Relaxed structures from a DFT study of the reaction NH2* + N2H4 → NHNH2* + NH3 (surface group's replacement) on amorphous Si2N2O with 1.7 NH2, 3.4 OH and 3.4 NH per nm²

They can include metastable forms, forms that only their symmetry keeps from distorting, and reference structures, such as a clean host or a free molecule. Many lattices were held, and may come from another functional. Learned potentials proposed many of the starting structures, and made any amorphous part.

A slab (25 H, 39 N, 18 O and 35 Si atoms), relaxed in r2SCAN+rVV10 with the first 43 atoms held:
117
Lattice="10.922 0 0 0.0679 10.7905 0 0 0 27.5" pbc="T T F"
H 0.708 9.594 6
H 10.115 7.177 6.79
N 0.896 10.101 6.853
H 7.609 5.787 6.981
H 4.85 7.588 7.139
H 3.106 3.447 7.18
H 0.412 4.178 7.151
H 6.426 8.573 7.28
H 3.903 5.499 7.486
H 7.761 3.693 7.649
O 9.733 1.228 7.785
H 4.053 0.94 7.923
N 7.094 8.241 7.956
Si 10.594 10.637 7.956
N 2.712 3.195 8.079
Si 4.576 6.609 8.206
Si 7.427 6.565 8.23
Si 10.137 7.73 8.165
N 9.49 9.339 8.226
N 7.232 0.273 8.261
Si 1.631 9.395 8.302
H 3.095 9.39 8.338
N 7.762 3.069 8.437
Si 1.142 3.917 8.402
H 6.286 0.528 8.525
Si 8.35 1.501 8.583
N 0.922 7.84 8.628
Si 3.59 1.934 8.909
Si 7.85 9.495 8.861
N 6.018 6.035 9.082
N 8.939 6.819 9.06
N 0.775 10.541 9.269
N 3.588 7.161 9.469
O 0.424 2.97 9.571
N 1.164 5.246 9.554
Si 1.85 6.815 9.665
O 4.874 2.335 9.835
O 2.588 1.441 10.069
Si 8.107 3.356 10.133
N 8.503 1.684 10.305
N 9.365 4.446 10.44
Si 9.002 6.091 10.548
Si 0.161 4.258 10.594
Si 1.459 0.438 10.607
N 7.659 9.649 10.608
Si 6.162 5.464 10.73
N 6.685 3.826 10.956
Si 7.764 0.531 11.247
Si 3.831 7.174 11.19
Si 5.567 2.558 11.292
O 10.333 6.614 11.29
N 2.1 7.255 11.348
O 2.452 10.032 11.27
N 7.524 6.311 11.389
O 4.792 5.884 11.498
N 0.437 1.041 11.885
N 6.251 1.084 11.935
O 4.382 8.37 12.15
Si 1.807 8.78 12.071
N 0.137 9.11 12.088
O 4.614 3.335 12.336
N 0.432 4.021 12.317
Si 7.959 9.207 12.319
N 8.798 10.725 12.529
Si 10.426 7.639 12.556
Si 10.465 10.62 12.682
Si 0.84 2.419 12.864
Si 8.003 6.416 13.031
N 8.828 7.917 12.988
Si 5.914 0.174 13.433
N 2.451 2.224 13.354
N 6.624 9.326 13.403
Si 3.686 3.36 13.634
Si 10.751 5.065 13.706
N 0.369 6.73 13.695
N 2.304 8.676 13.724
Si 3.979 8.974 13.672
N 8.988 5.151 13.753
N 4.301 10.683 13.776
O 3.186 4.812 14.128
O 10.877 2.17 14.239
N 6.866 6.45 14.281
O 10.715 10.493 14.317
Si 3.227 1.118 14.455
O 6.627 1.041 14.619
Si 6.433 8.098 14.705
O 6.739 3.73 14.78
Si 1.368 7.665 14.774
N 4.352 2.414 14.944
Si 7.7 5.032 14.951
N 4.768 8.198 14.959
Si 0.284 0.926 15.245
N 0.604 4.568 15.156
Si 6.025 2.361 15.345
H 4.241 7.441 15.392
H 10.886 9.199 15.411
N 1.972 0.697 15.546
Si 2.24 5.007 15.479
H 0.314 3.691 15.561
N 2.334 6.676 15.791
O 0.459 8.487 15.857
H 8.21 8.578 15.981
O 7.252 8.526 16.054
H 2.164 0.017 16.275
H 3.328 3.372 16.447
O 10.409 1.059 16.636
H 9.445 1.241 16.611
N 8.292 5.103 16.552
O 2.811 4.146 16.733
H 9.186 5.572 16.652
H 2.212 6.928 16.767
N 6.315 2.187 17.023
H 7.66 5.441 17.268
N 7.711 2.042 17.35
H 8.13 2.96 17.5
H 5.801 2.753 17.69
H 7.778 1.497 18.204

A slab (25 H, 39 N, 18 O and 35 Si atoms), relaxed in r2SCAN+rVV10 with the first 43 atoms held:
117
Lattice="10.922 0 0 0.0679 10.7905 0 0 0 27.5" pbc="T T F"
H 0.708 9.594 6
H 10.115 7.177 6.79
N 0.896 10.101 6.853
H 7.608 5.787 6.981
H 4.85 7.588 7.139
H 3.106 3.447 7.18
H 0.412 4.178 7.15
H 6.426 8.573 7.28
H 3.903 5.499 7.486
H 7.761 3.693 7.649
O 9.733 1.228 7.785
H 4.053 0.94 7.923
N 7.094 8.241 7.956
Si 10.594 10.637 7.956
N 2.712 3.195 8.079
Si 4.576 6.609 8.206
Si 7.427 6.565 8.23
Si 10.137 7.73 8.165
N 9.49 9.339 8.226
N 7.232 0.273 8.261
Si 1.631 9.395 8.302
H 3.095 9.39 8.338
N 7.762 3.068 8.436
Si 1.142 3.917 8.402
H 6.286 0.528 8.525
Si 8.35 1.5 8.583
N 0.922 7.84 8.628
Si 3.59 1.934 8.909
Si 7.85 9.495 8.861
N 6.018 6.035 9.082
N 8.939 6.819 9.06
N 0.775 10.541 9.269
N 3.588 7.161 9.469
O 0.424 2.97 9.571
N 1.164 5.246 9.554
Si 1.85 6.815 9.665
O 4.874 2.335 9.835
O 2.588 1.441 10.069
Si 8.107 3.356 10.133
N 8.503 1.684 10.304
N 9.365 4.446 10.44
Si 9.002 6.091 10.548
Si 0.161 4.258 10.594
Si 1.459 0.438 10.607
N 7.653 9.657 10.61
Si 6.163 5.465 10.728
N 6.687 3.828 10.955
Si 3.833 7.171 11.188
Si 7.765 0.536 11.252
Si 5.568 2.565 11.29
O 10.337 6.605 11.292
N 2.102 7.252 11.348
O 2.453 10.033 11.268
N 7.521 6.313 11.385
O 4.794 5.884 11.498
N 0.432 1.039 11.884
N 6.264 1.105 11.961
O 4.388 8.366 12.144
Si 1.808 8.778 12.066
N 0.137 9.106 12.066
O 4.599 3.358 12.305
N 0.418 4.016 12.325
Si 7.954 9.213 12.323
N 8.799 10.729 12.532
Si 10.422 7.642 12.55
Si 10.465 10.609 12.673
Si 0.832 2.413 12.868
Si 7.999 6.423 13.026
N 8.825 7.92 12.972
N 2.449 2.226 13.332
Si 5.918 0.176 13.444
N 6.625 9.334 13.41
Si 3.679 3.366 13.606
Si 10.733 5.073 13.704
N 8.972 5.154 13.742
N 0.357 6.742 13.705
N 2.31 8.676 13.719
Si 3.988 8.974 13.663
N 4.304 10.684 13.746
O 3.167 4.812 14.105
O 10.904 2.143 14.268
N 6.864 6.46 14.285
O 10.725 10.459 14.301
Si 3.243 1.123 14.417
O 6.601 1.004 14.686
Si 6.456 8.117 14.729
Si 1.377 7.67 14.772
N 4.365 2.418 14.89
O 6.764 3.717 14.861
Si 7.675 5.057 14.956
N 4.78 8.226 14.963
Si 0.33 0.864 15.228
N 0.584 4.578 15.161
Si 6.021 2.357 15.378
H 4.264 7.473 15.413
N 2.013 0.667 15.52
H 0.329 3.667 15.514
Si 2.234 5.003 15.463
H 10.781 9.083 15.519
N 2.344 6.67 15.779
O 0.502 8.469 15.904
O 7.357 8.517 16.015
H 2.281 10.73 16.2
H 8.037 7.84 16.261
H 3.349 3.376 16.433
H 9.962 6.21 16.548
H 9.536 0.822 16.636
N 8.176 5.226 16.581
O 10.492 0.946 16.655
O 2.796 4.128 16.71
N 8.993 6.38 16.823
H 2.235 6.92 16.756
N 6.354 2.221 17.043
H 8.471 4.391 17.08
H 6.205 1.329 17.492
H 6.11 2.979 17.665
H 8.973 6.585 17.817

A slab (25 H, 39 N, 18 O and 35 Si atoms), relaxed in r2SCAN+rVV10 with the first 43 atoms held:
117
Lattice="10.922 0 0 0.0679 10.7905 0 0 0 27.5" pbc="T T F"
H 0.708 9.594 6
H 10.115 7.177 6.79
N 0.896 10.101 6.853
H 7.609 5.787 6.981
H 4.85 7.588 7.139
H 3.106 3.447 7.18
H 0.412 4.178 7.151
H 6.426 8.573 7.28
H 3.903 5.499 7.486
H 7.761 3.693 7.649
O 9.733 1.228 7.785
H 4.053 0.94 7.923
N 7.094 8.241 7.956
Si 10.594 10.637 7.956
N 2.712 3.195 8.079
Si 4.576 6.609 8.206
Si 7.427 6.565 8.23
Si 10.137 7.73 8.165
N 9.49 9.339 8.226
N 7.232 0.273 8.261
Si 1.631 9.395 8.302
H 3.095 9.39 8.338
N 7.762 3.069 8.437
Si 1.142 3.917 8.402
H 6.286 0.528 8.525
Si 8.35 1.501 8.583
N 0.922 7.84 8.628
Si 3.59 1.934 8.909
Si 7.85 9.495 8.861
N 6.018 6.035 9.082
N 8.939 6.819 9.06
N 0.775 10.541 9.269
N 3.588 7.161 9.469
O 0.424 2.97 9.571
N 1.164 5.246 9.554
Si 1.85 6.815 9.665
O 4.874 2.335 9.835
O 2.588 1.441 10.069
Si 8.107 3.356 10.133
N 8.503 1.684 10.305
N 9.365 4.446 10.44
Si 9.002 6.091 10.548
Si 0.161 4.258 10.594
Si 1.461 0.436 10.611
N 7.668 9.643 10.604
Si 6.162 5.463 10.73
N 6.685 3.826 10.956
Si 7.77 0.524 11.238
Si 3.827 7.166 11.192
Si 5.567 2.558 11.288
O 10.333 6.614 11.288
N 2.097 7.252 11.348
O 2.453 10.025 11.265
N 7.523 6.31 11.392
O 4.789 5.876 11.497
N 0.452 1.039 11.902
N 6.242 1.069 11.898
Si 1.807 8.778 12.072
N 0.138 9.111 12.096
O 4.375 8.356 12.159
N 0.429 4.015 12.322
Si 7.967 9.205 12.31
O 4.633 3.322 12.358
N 8.801 10.725 12.525
Si 10.43 7.637 12.556
Si 10.469 10.622 12.697
Si 0.854 2.418 12.886
Si 8.005 6.418 13.033
N 8.832 7.917 12.987
Si 5.887 0.156 13.373
N 2.467 2.233 13.383
N 6.614 9.32 13.37
Si 3.718 3.35 13.669
Si 10.75 5.058 13.711
N 0.367 6.723 13.695
N 2.297 8.668 13.728
Si 3.967 8.968 13.676
N 8.98 5.148 13.762
N 4.289 10.678 13.754
O 3.218 4.803 14.161
O 10.89 2.163 14.259
N 6.877 6.476 14.292
O 10.702 10.496 14.333
O 6.623 1.027 14.545
Si 3.237 1.113 14.472
Si 6.437 8.118 14.691
O 6.659 3.803 14.82
Si 1.36 7.658 14.779
N 4.39 2.386 14.968
Si 7.695 5.056 14.969
N 4.775 8.225 14.972
N 0.612 4.567 15.159
Si 0.285 0.917 15.276
Si 6.086 2.35 15.321
H 4.259 7.469 15.42
H 10.872 9.193 15.414
Si 2.248 5.005 15.494
N 1.981 0.682 15.552
H 0.322 3.692 15.57
N 2.334 6.679 15.795
O 0.438 8.474 15.856
H 8.224 8.373 16.011
O 7.287 8.599 16.014
H 2.172 0.027 16.303
H 7.409 0.297 16.347
H 3.347 3.398 16.538
N 8.31 5.106 16.549
O 10.456 1.034 16.683
H 9.245 5.469 16.681
H 9.467 1.054 16.801
O 2.793 4.162 16.768
H 2.205 6.927 16.771
N 6.732 2.106 16.901
N 7.607 0.953 17.102
H 7.236 2.915 17.244
H 7.721 5.328 17.338
H 7.286 0.486 17.947
